DFT results

Crystal & Symmetry & System & Theory & Remark & Result \\
\hline
ZrAl & Cmcm & O at a vacancy of Al near Al on Zr's site & r²SCAN + defect scattering theory & not checked against measurements; may depend on the cell's size & isotropic average of the dilute-limit defect resistivity per at.% 80.1 μΩ cm per at.%; a-axis residual resistivity per atomic percent in the dilute limit 34.3 μΩ cm per at.%; b-axis residual resistivity per atomic percent in the dilute limit 107 μΩ cm per at.%; specific residual resistivity along the c axis (dilute limit) 99.4 μΩ cm per at.% \\
titanium monosilicide & Pnma & H-vacancy pair (Hᵢ–V_Ti) & LAK + defect scattering theory & not checked against measurements; only the initial slope, as a whole at.% may add far less & isotropic average of the dilute-limit defect resistivity per at.% 101 μΩ cm per at.% \\
Al6Re & Cmcm & interstitial N next to a vacancy of Al, vacancy on the 8f Al site, in another hole beside the vacant site & LAK + defect scattering theory & not checked against measurements; only the initial slope, as a whole at.% may add far less & isotropic average of the dilute-limit defect resistivity per at.% 99.3 μΩ cm per at.% \\
Zr₄Al₃ & P6/mmm & O-vacancy pair (Oᵢ–V_Al) & LAK + defect scattering theory & not checked against measurements & isotropic average of the dilute-limit defect resistivity per at.% 36.6 μΩ cm per at.% \\
CoSi2 & Fm-3m & added B atom, having taken the site of one Co, which it pushed off & r²SCAN + defect scattering theory & not checked against measurements; less reliable, as a host atom has left its site; probably only metastable against splitting into two defects & Δρ_0/c in the dilute limit 17.3 μΩ cm per at.% \\
Cu₂Al₃ & P-3m1 & N-vacancy pair (Nᵢ–V_Al), vacancy on the 2d Al site, in a hole beside the vacant site & r²SCAN + defect scattering theory & not checked against measurements; only metastable, as the same atoms are lower as a pair & isotropic average of the dilute-limit defect resistivity per at.% 37.5 μΩ cm per at.%; a-axis residual resistivity per atomic percent in the dilute limit 33.9 μΩ cm per at.%; specific residual resistivity along the c axis (dilute limit) 44.7 μΩ cm per at.% \\
Al2Ti & Cmmm & rearranged defect that began as C on Al's site, begun on the 2b Al site, with the a axis shorter than b & PBEsol + defect scattering theory & not checked against measurements; a host atom left its site as it relaxed & isotropic average of the dilute-limit defect resistivity per at.% 69.9 μΩ cm per at.% \\
titanium disilicide & Fddd & sulfur displaced off-center from the titanium lattice site, a < b < c & r²SCAN + defect scattering theory & not checked against measurements; only metastable, as the same atoms are lower as a pair & isotropic average of the dilute-limit defect resistivity per at.% 27.4 μΩ cm per at.%; a-axis residual resistivity per atomic percent in the dilute limit 26.6 μΩ cm per at.%; specific residual resistivity along the c axis (dilute limit) 28.7 μΩ cm per at.% \\
W5Si3 & I4/mcm & N at a vacancy of W near W on Si's site, replacing one 8h Si atom & LAK + defect scattering theory & not checked against measurements; spin-orbit coupling would change it & isotropic average of the dilute-limit defect resistivity per at.% 93.9 μΩ cm per at.% \\